Simulation summary

* rhombohedral bismuth selenide (No. 166), +1.6% biaxial strain in the (0001) plane, other dimensions held: GFN1-xTB (tight binding) lowest ω_opt(Γ) (< 0 if imaginary) 40.15 cm⁻¹